Calculated properties

Q: What does r²SCAN give for the substitutional-interstitial Ag-C pair (Ag on the Cu site) in Cu [#225] (108-site supercell, pair separation 3.06 Å, 3 common host neighbors, C coordinated by 6 Cu)?
A: The excess relaxation volume of the pair over the two separated defects combined is -0.3 Å^3, the greatest distance moved by a host atom is 0.16 Å, the partial charge on silver from Bader analysis is -0.13 e, the d_min(Ag-Cu) is 2.59 Å, the Ag off-site displacement is 0.00 Å and the partial charge on carbon from Bader analysis is -0.93 e.